DFT results

## tetragonal MnAu2(001) (I4/mmm), 8.6-Å-thick slab
DFT (PBEsol) results
magnetic moment: 1.4 μ_B/atom

## monoclinic H4FeMnO4 (P2/m), 2D form, 2-layer-thick film
PW91 results
remark: not the ground state
magnetic moment: 0.9 μ_B/atom

## orthorhombic MgPtMnO4 (Imma)
TPSS results
magnetic moment: 0.4 μ_B/atom

## LiFeAs (P4/nmm)
DFT (PBEsol) results
magnetic moment: 0.1 μ_B/atom